Simulation summary

amorphous Si3N4 surface with 4.3 NH2 nm⁻² and 4.3 NH nm⁻², reaction [C6H5S]* + HfCl4 → Cl* + [C6H5S]HfCl3 at a full inhibitor layer of benzenethiol (bound by PhSH + NH2* → C6H5S* + NH3; 3.4 per nm²), less one molecule per cell,, lateral cell area 1.16 nm², under 10 Pa of gas | transition-state theory on HSE06-D3(BJ)//r2SCAN+rVV10 (remark: not checked against measurements; an unconfirmed saddle; its edge-sharing tetrahedra may be unusually reactive; one patch of a glass that a learned potential made; the slab has a lower form; with estimated vibrations) | log10 of the net rate per site in s⁻¹, ignoring competing reactions (150 °C) -10.5 | log10 of the net rate per site in s⁻¹, ignoring competing reactions (250 °C) -6.2 | log10 of the net rate per site in s⁻¹, ignoring competing reactions (350 °C) -5.1
gas-phase reaction HfClBr2⁻ → HfClBr⁻ + Br | ωB97M-V//ωB97X-D3(BJ) (remark: not checked against measurements) | dissociation energy at 0 K 4.34 eV